Relaxed structures from a DFT study of interstitial F at the Si core of the 90° Shockley partial in SiC (F-43m)

They can include metastable forms and reference structures, such as a clean host or a free molecule. Learned potentials proposed many of the starting structures, and made any amorphous part.

The defect in the dipole's cell (C288FSi288, charge -1), relaxed in r2SCAN:
577
Lattice="15.0888 -15.1411 0.0158 16.9147 15.1411 -0.0209 0 0 12.3218" pbc="T T T"
C 15.708 -12.927 0.012
Si 17.458 -12.286 0.015
C 12.055 -10.419 0.012
C 17.394 -10.397 0.01
Si 13.837 -9.779 0.011
C 8.441 -7.891 0.018
C 13.823 -7.885 0.007
Si 15.607 -7.253 0.006
C 15.644 -5.363 0.004
C 20.927 -5.379 0.005
Si 22.699 -4.786 0.022
Si 6.604 -4.693 0.013
Si 17.43 -4.732 0.002
C 22.754 -2.9 0.023
C 27.846 -2.917 0.008
C 6.53 -2.804 0.01
Si 2.876 -2.196 0.014
Si 14.026 -2.194 -0.001
C 2.614 -0.308 0.036
C 14.304 -0.308 -0.002
Si 0.812 0.321 0.007
Si 6.046 0.372 0.028
C 16.283 2.214 -0.004
C 27.269 2.156 0.007
Si 18.08 2.843 -0.007
Si 29.045 2.828 -0.005
C 18.155 4.734 0
C 23.549 4.678 0.029
C 12.874 4.774 0.004
Si 25.352 5.328 0.006
Si 14.632 5.382 0.001
Si 19.95 5.354 0.005
C 9.339 7.246 -0.003
C 14.638 7.26 0.005
C 19.965 7.252 0.003
Si 11.104 7.853 0.019
Si 16.401 7.89 0
Si 21.755 7.887 0.008
C 11.081 9.716 0.047
C 16.363 9.776 -0.003
C 21.729 9.787 -0.002
Si 12.827 10.355 0.006
Si 18.128 10.41 -0.006
C 18.03 12.299 -0.013
Si 14.471 12.907 -0.016
Si 10.903 0.498 0.132
Si 23.544 2.755 0.066
Si 24.523 -2.324 0.17
C 25.058 -0.501 0.606
Si 8.799 0.581 1.2
C 26.591 -0.494 1.317
C 13.053 -12.937 1.548
C 20.029 -10.362 1.535
Si 16.506 -9.771 1.549
C 11.131 -7.894 1.549
C 16.491 -7.884 1.546
C 21.774 -7.877 1.539
Si 12.929 -7.254 1.548
Si 23.546 -7.292 1.55
Si 18.261 -7.249 1.545
C 12.965 -5.356 1.547
C 18.292 -5.368 1.543
Si 20.066 -4.752 1.545
Si 9.355 -4.699 1.529
Si 14.768 -4.726 1.545
C 20.15 -2.868 1.538
C 9.38 -2.831 1.51
C 14.881 -2.835 1.545
Si 11.324 -2.161 1.527
Si 16.694 -2.203 1.537
C 22.174 -0.382 1.489
C 16.942 -0.317 1.524
Si 18.762 0.311 1.497
Si 30.175 0.311 1.513
C 3.257 2.229 1.538
C 13.653 2.227 1.537
C 18.962 2.199 1.527
C 8.421 2.373 1.488
Si 20.794 2.803 1.533
Si 4.98 2.908 1.522
Si 10.197 2.946 1.514
Si 15.425 2.852 1.537
C 15.498 4.74 1.541
C 20.845 4.707 1.543
C 26.244 4.662 1.541
C 10.22 4.802 1.537
Si 6.696 5.407 1.511
Si 11.989 5.383 1.541
Si 17.275 5.369 1.54
C 17.291 7.26 1.541
Si 13.748 7.874 1.546
Si 19.071 7.891 1.541
C 13.714 9.751 1.549
C 19.039 9.787 1.537
Si 15.463 10.395 1.537
Si 20.821 10.431 1.536
C 15.371 12.281 1.525
Si 17.11 12.93 1.525
C 16.887 14.821 1.521
Si 14.815 -12.296 1.553
C 14.739 -10.407 1.55
Si 11.133 -9.807 1.554
Si 7.539 -7.241 1.56
C 23.542 -5.443 1.558
C 7.537 -5.323 1.552
Si 25.291 -4.838 1.625
C 3.822 -2.814 1.558
Si 21.924 -2.272 1.553
Si 26.966 -2.33 1.555
Si 5.615 -2.146 1.565
C 5.325 -0.255 1.621
C 11.771 -0.295 1.596
Si 3.48 0.342 1.57
Si 13.499 0.332 1.554
Si 26.27 2.726 1.553
Si 22.652 5.325 1.568
C 11.989 7.247 1.556
C 22.662 7.243 1.551
C 25.264 -2.995 1.715
C 24.385 2.106 1.657
Si 23.921 0.232 1.869
C 9.086 -0.283 2.896
Si 8.595 -2.122 3.026
C 29.278 -0.337 3.013
Si 21.342 0.268 3.018
Si 27.403 0.263 2.965
Si 7.567 2.968 3.027
C 15.714 -12.927 3.092
Si 17.464 -12.287 3.096
C 12.052 -10.426 3.091
C 17.394 -10.402 3.09
Si 13.835 -9.783 3.089
Si 19.149 -9.759 3.085
C 8.442 -7.892 3.098
C 13.824 -7.889 3.087
C 19.131 -7.886 3.084
Si 15.607 -7.255 3.085
Si 20.894 -7.272 3.082
Si 10.241 -7.241 3.091
C 15.646 -5.366 3.083
C 20.903 -5.414 3.085
C 10.262 -5.329 3.083
Si 22.669 -4.845 3.091
Si 12.08 -4.706 3.088
Si 17.43 -4.734 3.082
Si 6.65 -4.641 3.093
C 22.677 -3.018 3.089
C 27.848 -2.903 3.103
C 12.17 -2.81 3.099
C 17.537 -2.847 3.078
C 6.635 -2.675 3.098
Si 2.868 -2.199 3.091
Si 14.021 -2.19 3.087
Si 19.325 -2.223 3.076
C 2.62 -0.307 3.093
C 14.303 -0.306 3.108
C 19.55 -0.335 3.055
Si 0.823 0.322 3.074
Si 10.862 0.345 3.073
Si 16.105 0.323 3.083
C 11.01 2.241 3.054
C 16.287 2.213 3.076
C 21.66 2.156 3.096
C 27.244 2.161 3.066
C 5.816 2.355 3.076
Si 18.086 2.84 3.072
Si 29.034 2.817 3.062
Si 12.785 2.854 3.069
C 12.845 4.738 3.081
C 18.159 4.735 3.078
C 23.546 4.678 3.13
C 7.573 4.819 3.053
Si 25.353 5.325 3.088
Si 9.342 5.402 3.072
Si 14.617 5.362 3.08
Si 19.956 5.357 3.082
C 14.628 7.245 3.084
C 9.337 7.257 3.082
C 19.975 7.263 3.081
Si 11.107 7.848 3.101
Si 16.395 7.882 3.081
Si 21.77 7.903 3.086
C 11.091 9.701 3.129
C 16.359 9.77 3.077
C 21.758 9.825 3.078
Si 12.827 10.358 3.094
Si 18.124 10.406 3.075
C 18.024 12.295 3.067
Si 14.465 12.916 3.057
Si 6.014 0.502 3.22
Si 23.533 2.756 3.186
Si 24.358 -2.348 3.267
C 23.847 -0.514 3.731
Si 8.108 0.505 4.254
C 22.307 -0.502 4.404
C 26.735 -0.382 4.549
C 13.039 -12.941 4.624
Si 14.809 -12.302 4.63
C 14.735 -10.412 4.631
C 20.027 -10.361 4.635
Si 11.152 -9.786 4.633
Si 16.504 -9.774 4.629
C 11.144 -7.883 4.628
C 16.488 -7.888 4.627
C 21.775 -7.874 4.625
Si 12.937 -7.25 4.627
Si 18.258 -7.254 4.624
Si 23.545 -7.282 4.638
Si 7.545 -7.233 4.638
C 12.975 -5.356 4.623
C 18.287 -5.375 4.623
C 23.543 -5.426 4.645
C 7.549 -5.304 4.635
Si 20.06 -4.766 4.623
Si 9.368 -4.666 4.625
Si 14.775 -4.729 4.623
C 20.137 -2.892 4.619
C 3.804 -2.833 4.627
C 14.889 -2.841 4.621
C 9.403 -2.736 4.627
Si 21.907 -2.328 4.611
Si 26.96 -2.273 4.633
Si 11.297 -2.152 4.647
Si 16.699 -2.204 4.619
Si 5.574 -2.148 4.63
C 16.945 -0.318 4.617
Si 13.433 0.339 4.64
Si 18.744 0.315 4.601
Si 30.154 0.307 4.573
C 3.251 2.229 4.627
C 13.634 2.223 4.616
C 18.951 2.205 4.615
C 8.433 2.322 4.552
Si 15.42 2.846 4.614
Si 20.776 2.819 4.62
Si 26.34 2.805 4.639
Si 4.977 2.91 4.627
Si 10.191 2.9 4.593
C 15.492 4.735 4.62
C 20.84 4.719 4.627
C 26.281 4.707 4.624
C 10.213 4.769 4.608
Si 22.648 5.34 4.65
Si 6.696 5.407 4.601
Si 11.982 5.369 4.624
Si 17.273 5.364 4.618
C 11.986 7.237 4.637
C 17.288 7.255 4.62
C 22.664 7.257 4.631
Si 13.746 7.866 4.626
Si 19.069 7.886 4.621
C 13.715 9.741 4.628
C 19.035 9.779 4.615
Si 15.461 10.395 4.616
Si 20.814 10.421 4.615
C 15.369 12.285 4.603
Si 17.11 12.931 4.604
C 16.888 14.823 4.587
Si 25.3 -4.826 4.683
C 25.278 -2.974 4.74
C 5.162 -0.283 4.688
C 11.573 -0.265 4.687
Si 3.419 0.334 4.651
C 24.559 2.14 4.742
Si 24.989 0.258 4.954
C 7.827 -0.283 5.973
Si 21.516 0.26 6.047
Si 8.325 -2.139 6.097
C 19.64 -0.337 6.099
C 29.361 -0.341 6.128
Si 16.096 0.323 6.147
Si 27.568 0.262 6.083
C 21.692 2.158 6.137
C 11.068 2.348 6.15
Si 7.589 2.931 6.108
C 7.577 4.79 6.131
Si 9.343 5.387 6.147
C 18.028 12.297 6.148
Si 14.471 12.906 6.145
C 15.708 -12.928 6.174
Si 17.458 -12.286 6.177
C 12.057 -10.421 6.173
C 17.394 -10.398 6.171
Si 13.838 -9.78 6.172
Si 19.147 -9.742 6.166
C 8.444 -7.883 6.179
C 13.826 -7.886 6.168
C 19.136 -7.868 6.165
Si 15.608 -7.254 6.167
Si 20.904 -7.252 6.164
Si 10.244 -7.243 6.166
C 15.647 -5.364 6.165
C 20.926 -5.378 6.167
C 10.275 -5.332 6.152
Si 22.699 -4.786 6.183
Si 6.603 -4.694 6.174
Si 12.093 -4.714 6.162
Si 17.432 -4.733 6.163
C 22.754 -2.9 6.184
C 27.845 -2.918 6.169
C 6.524 -2.804 6.169
C 12.198 -2.823 6.159
C 17.542 -2.844 6.159
Si 2.873 -2.196 6.175
Si 14.035 -2.197 6.16
Si 19.338 -2.22 6.151
C 2.614 -0.309 6.197
C 14.299 -0.312 6.156
Si 0.811 0.32 6.168
Si 6.053 0.359 6.184
C 16.279 2.213 6.155
C 27.269 2.155 6.168
C 5.873 2.256 6.15
Si 18.08 2.843 6.153
Si 23.545 2.756 6.226
Si 29.046 2.826 6.157
Si 12.821 2.897 6.157
C 18.154 4.734 6.161
C 23.55 4.682 6.19
C 12.866 4.766 6.164
Si 25.353 5.331 6.167
Si 14.628 5.377 6.162
Si 19.95 5.355 6.165
C 9.338 7.244 6.157
C 14.635 7.255 6.166
C 19.966 7.253 6.164
Si 11.103 7.851 6.179
Si 16.399 7.887 6.161
Si 21.757 7.888 6.169
C 11.081 9.715 6.208
C 16.362 9.774 6.157
C 21.73 9.789 6.159
Si 12.827 10.354 6.166
Si 18.127 10.409 6.155
Si 24.523 -2.324 6.331
Si 10.915 0.5 6.294
C 25.058 -0.501 6.767
Si 8.82 0.499 7.346
C 26.591 -0.495 7.478
C 9.412 -2.733 7.606
C 22.174 -0.381 7.649
C 8.449 2.318 7.634
C 13.053 -12.938 7.71
Si 14.815 -12.297 7.714
C 14.739 -10.408 7.712
C 20.03 -10.366 7.694
Si 11.134 -9.808 7.713
Si 16.506 -9.771 7.711
C 11.134 -7.895 7.706
C 16.491 -7.884 7.707
C 21.774 -7.88 7.7
Si 12.931 -7.254 7.709
Si 23.545 -7.293 7.711
Si 7.547 -7.23 7.722
Si 18.26 -7.249 7.706
C 12.969 -5.355 7.707
C 18.292 -5.367 7.704
C 23.541 -5.444 7.719
C 7.551 -5.299 7.71
Si 20.066 -4.751 7.706
Si 9.372 -4.662 7.671
Si 14.772 -4.728 7.705
C 20.151 -2.867 7.7
C 3.821 -2.814 7.718
C 14.885 -2.836 7.704
Si 21.925 -2.271 7.714
Si 26.966 -2.33 7.716
Si 16.698 -2.203 7.697
Si 5.609 -2.146 7.733
Si 11.344 -2.15 7.688
C 11.764 -0.296 7.738
C 16.948 -0.317 7.679
Si 3.483 0.342 7.729
Si 13.508 0.328 7.714
Si 18.766 0.311 7.655
Si 30.175 0.31 7.674
C 3.26 2.228 7.698
C 13.65 2.223 7.697
C 18.964 2.2 7.686
Si 26.27 2.726 7.714
Si 20.796 2.805 7.693
Si 4.984 2.903 7.683
Si 10.2 2.949 7.684
Si 15.426 2.85 7.699
C 15.496 4.738 7.702
C 20.848 4.71 7.703
C 26.245 4.663 7.701
C 10.218 4.8 7.697
Si 22.655 5.329 7.729
Si 6.697 5.401 7.671
Si 11.988 5.381 7.704
Si 17.275 5.368 7.701
C 11.988 7.245 7.716
C 17.29 7.26 7.702
C 22.668 7.252 7.711
Si 13.747 7.873 7.708
Si 19.071 7.891 7.702
C 13.713 9.75 7.71
C 19.039 9.787 7.698
Si 15.462 10.395 7.698
Si 20.821 10.431 7.698
C 15.37 12.28 7.686
Si 17.109 12.929 7.687
C 16.886 14.82 7.682
Si 25.291 -4.838 7.786
C 5.334 -0.257 7.78
C 24.385 2.106 7.818
C 25.263 -2.995 7.876
Si 23.921 0.232 8.03
C 9.107 -0.283 9.078
Si 27.403 0.263 9.126
C 17.394 -10.402 9.25
Si 19.149 -9.759 9.244
C 13.824 -7.889 9.248
C 19.131 -7.886 9.244
Si 15.607 -7.255 9.247
Si 20.894 -7.272 9.241
Si 10.241 -7.238 9.242
C 15.646 -5.365 9.245
C 20.903 -5.414 9.245
C 10.263 -5.324 9.225
Si 12.081 -4.702 9.247
Si 17.43 -4.733 9.243
C 22.677 -3.019 9.25
C 17.537 -2.846 9.239
Si 14.027 -2.187 9.246
Si 19.325 -2.222 9.237
Si 8.602 -2.122 9.184
C 19.55 -0.334 9.215
C 29.278 -0.338 9.174
Si 0.824 0.322 9.234
Si 16.116 0.323 9.238
Si 21.342 0.269 9.179
C 11.017 2.25 9.214
C 16.293 2.214 9.234
C 27.244 2.161 9.227
C 5.823 2.352 9.235
Si 18.089 2.842 9.232
Si 29.034 2.817 9.223
Si 7.581 2.946 9.184
Si 12.792 2.858 9.235
C 12.848 4.741 9.242
C 18.161 4.736 9.238
C 7.578 4.804 9.205
Si 25.353 5.326 9.248
Si 9.342 5.401 9.234
Si 14.619 5.365 9.242
Si 19.957 5.358 9.243
C 14.629 7.247 9.245
C 9.337 7.255 9.242
C 19.976 7.264 9.241
Si 16.396 7.883 9.242
Si 21.771 7.905 9.248
C 16.36 9.771 9.238
C 21.76 9.827 9.238
Si 18.125 10.407 9.236
C 18.025 12.296 9.227
Si 14.465 12.916 9.218
C 15.714 -12.927 9.252
Si 17.465 -12.287 9.257
C 12.052 -10.426 9.251
Si 13.835 -9.783 9.25
C 8.443 -7.89 9.258
Si 22.669 -4.845 9.252
Si 6.652 -4.639 9.258
C 27.848 -2.903 9.264
C 12.174 -2.806 9.252
C 6.638 -2.673 9.252
Si 2.869 -2.198 9.253
C 2.622 -0.307 9.252
C 14.325 -0.305 9.256
Si 10.893 0.354 9.251
C 21.66 2.156 9.257
Si 23.534 2.757 9.347
C 23.546 4.679 9.29
Si 11.106 7.847 9.263
C 11.09 9.7 9.29
Si 12.826 10.358 9.255
Si 24.357 -2.348 9.428
Si 6.02 0.499 9.384
C 23.846 -0.514 9.892
Si 8.109 0.507 10.436
C 22.307 -0.502 10.565
C 9.377 -2.817 10.729
C 26.735 -0.382 10.71
Si 30.154 0.308 10.733
C 8.438 2.326 10.72
C 16.888 14.823 10.747
C 13.039 -12.941 10.785
Si 14.809 -12.302 10.791
C 14.735 -10.411 10.791
C 20.027 -10.36 10.792
Si 11.151 -9.784 10.792
Si 16.504 -9.774 10.79
C 11.141 -7.881 10.785
C 16.488 -7.887 10.788
C 21.776 -7.875 10.781
Si 18.258 -7.253 10.784
Si 23.546 -7.282 10.798
Si 7.54 -7.239 10.8
Si 12.934 -7.249 10.786
C 12.971 -5.356 10.781
C 18.287 -5.374 10.784
C 23.544 -5.427 10.805
C 7.539 -5.321 10.794
Si 20.059 -4.765 10.783
Si 25.3 -4.826 10.844
Si 9.356 -4.691 10.771
Si 14.772 -4.726 10.784
C 20.136 -2.891 10.781
C 3.807 -2.831 10.787
C 14.888 -2.838 10.782
Si 21.907 -2.328 10.772
Si 26.96 -2.273 10.794
Si 16.696 -2.202 10.78
Si 5.584 -2.146 10.8
Si 11.29 -2.131 10.81
C 5.162 -0.281 10.849
C 16.946 -0.316 10.779
C 11.668 -0.218 10.812
Si 3.421 0.334 10.811
Si 18.744 0.315 10.762
Si 13.464 0.354 10.787
C 3.251 2.23 10.786
C 13.654 2.236 10.774
C 18.952 2.205 10.776
Si 20.775 2.819 10.781
Si 26.34 2.805 10.799
Si 4.976 2.912 10.785
Si 10.2 2.904 10.761
Si 15.43 2.853 10.774
C 15.499 4.741 10.78
C 20.839 4.718 10.788
C 26.28 4.707 10.784
C 10.214 4.774 10.768
Si 22.646 5.338 10.811
Si 6.697 5.404 10.755
Si 11.984 5.372 10.787
Si 17.277 5.368 10.779
C 11.987 7.239 10.798
C 17.291 7.258 10.781
C 22.661 7.252 10.792
Si 13.747 7.868 10.788
Si 19.07 7.888 10.782
C 13.716 9.743 10.789
C 19.036 9.781 10.776
Si 15.462 10.396 10.777
Si 20.816 10.423 10.778
C 15.369 12.286 10.764
Si 17.111 12.931 10.765
C 25.278 -2.974 10.901
C 24.558 2.14 10.903
Si 24.989 0.258 11.115
C 7.797 -0.259 12.159
Si 21.514 0.259 12.209
Si 27.568 0.262 12.244
Si 19.148 -9.741 12.326
C 19.136 -7.867 12.325
Si 20.905 -7.252 12.323
Si 10.241 -7.245 12.327
C 10.266 -5.343 12.314
Si 12.085 -4.713 12.321
C 12.201 -2.831 12.318
C 17.539 -2.843 12.321
Si 19.336 -2.22 12.313
Si 8.366 -2.132 12.267
F 10.069 -1.162 12.274
C 19.637 -0.337 12.262
C 29.361 -0.34 12.289
Si 16.094 0.323 12.311
C 21.691 2.157 12.298
C 5.863 2.268 12.31
C 11.085 2.364 12.306
Si 7.579 2.946 12.269
Si 12.829 2.903 12.314
C 7.575 4.802 12.289
Si 9.344 5.389 12.308
